DFT results

crystal  system  theory  result
gaseous AlMe3(AsH3)  -  PBE0-D3(BJ)  Al-C bond length (central atom to ligand) 1.973 Å; Al-As bond length (central atom to ligand) 2.713 Å; intrinsic atomic orbital (IAO) charge of the central Al atom 0.98 e; q(Al) of the central atom from Bader analysis 2.30 e
gaseous AlMe2(OH2)⁺  singlet, cation of: aquadimethylaluminium  ωB97X-D3(BJ)  Al(center)–C(ligand) distance 1.915 Å; Al–O interatomic distance 1.911 Å; angle C-Al-C 148 deg; bond angle ∠(C–Al–O) 106 deg
an intermediate of the gas-phase ligand exchange Rh(C2H4)2Cp + AlCl3 → Rh(C2H4)2Cl + AlCpCl2  singlet, with both the old and the new bonds  ωB97X-D3(BJ)  Al-C bond distance (bond that forms during the reaction) 2.03 Å; Al-C MBO (bond formed on reaction) 0.94
the transition state of the gas-phase silylation Al(CH3CH(CH3)O)(CH3)2 + SiH4 → Al(CH3CH(CH3)O)(SiH3)(CH3) + CH4  singlet path  ωB97X-D3(BJ)  interatomic distance R(Al-C) of the cleaving bond 2.11 Å; Mayer bond order of the breaking Al–C bond 0.67; interatomic distance R(H-Si) of the cleaving bond 1.89 Å; Mayer bond order of the breaking H–Si bond 0.37; Al-Si distance (forming bond) 2.63 Å; MBO(Al···Si) for the bond being formed 0.45
transition state of the gas-phase protolysis Al(CH3CH(CH3)O)(CH3)2 + HCl → Al(CH3CH(CH3)O)(CH3)Cl + CH4  via the spin-singlet route  ωB97X-D3(BJ)  interatomic distance R(Al-C) of the cleaving bond 2.04 Å; Mayer bond order of the breaking Al–C bond 0.84; interatomic distance R(H-Cl) of the cleaving bond 1.42 Å; Mayer bond order of the breaking H–Cl bond 0.65; Al-Cl distance (forming bond) 2.50 Å; MBO(Al···Cl) for the bond being formed 0.43
Al(CH3)3 + HCl → Al(CH3)2Cl + CH4 protolysis transition state in the gas phase  via the spin-singlet route  ωB97X-D3(BJ)  interatomic distance R(Al-C) of the cleaving bond 2.04 Å; Mayer bond order of the breaking Al–C bond 0.83; interatomic distance R(H-Cl) of the cleaving bond 1.40 Å; Mayer bond order of the breaking H–Cl bond 0.68; Al-Cl distance (forming bond) 2.51 Å; MBO(Al···Cl) for the bond being formed 0.41
gaseous AlMe(OAc)⁺  singlet, cation of: (acetato)(methyl)aluminium  ωB97X-D3(BJ)  Al(center)–C(ligand) distance 1.898 Å; Al(center)–O(ligand) distance 1.821 Å; bond angle ∠(C–Al–O) 144 deg; angle O-Al-O 73 deg
an intermediate of the gas-phase ligand exchange Al(CH3)3 + BH3 → AlH(CH3)2 + BH2CH3  singlet, with both the old and the new bonds  ωB97X-D3(BJ)  scissile Al–C bond distance 2.17 Å; Mayer bond order of the reaction's scissile Al–C bond 0.42; scissile B–H bond distance 1.29 Å; Mayer bond order of the reaction's scissile B–H bond 0.51; Al-H bond distance (bond that forms during the reaction) 1.73 Å; Al-H MBO (bond formed on reaction) 0.44
intermediate of the gas-phase ligand exchange Cu(P(CH3)3)Cp + AlH3 → CuH(P(CH3)3) + AlH2Cp  singlet, both breaking and forming bonds present  ωB97X-D3(BJ)  Al-C bond distance (bond that forms during the reaction) 2.12 Å; Al-C MBO (bond formed on reaction) 0.77
transition state of the gas-phase ligand exchange Rh(CH2CHCHCH2)Cp + AlCl3 → Rh(CH2CHCHCH2)Cl + AlCpCl2  singlet pathway, elementary step 1 of 2  ωB97X-D3(BJ)  Al-C bond distance (bond that forms during the reaction) 2.09 Å; Al-C MBO (bond formed on reaction) 0.69
the product complex of the gas-phase reaction Al(CH3)3 + Si(NH2)(OSiH3)3 → Al(CH3)2(NH2) + Si(CH3)(OSiH3)3  singlet; second reactant: a molecular model of an amino group on oxide; surface modeled: silicon oxynitride  ωB97X-D3(BJ)  scissile Al–C bond distance 3.49 Å; Mayer bond order of the reaction's scissile Al–C bond 0.03; scissile Si–N bond distance 4.13 Å; Mayer bond order of the reaction's scissile Si–N bond 0.00; Al-N bond distance (bond that forms during the reaction) 1.91 Å; Al-N MBO (bond formed on reaction) 0.73
gas-phase reaction Al(CH3)3 + HOSiH2OSiH2OH → Al(OSiH2OSiH2OH)(CH3)2 + CH4  second reactant: a molecular model of a pair of neighbouring silanols; surface modeled: silica  ωB97X-D3(BJ)  length of the first reactant's aluminum–carbon bond undergoing reaction 1.96 Å; Mayer's bond order for the reacting aluminum-carbon bond in the first-listed reactant 1.05; first reactant's Hirshfeld charge on aluminum 0.59 e; R_H–O (reacting bond in reactant 2) 0.97 Å; H–O Mayer bond order in the second reactant (reacting bond) 0.93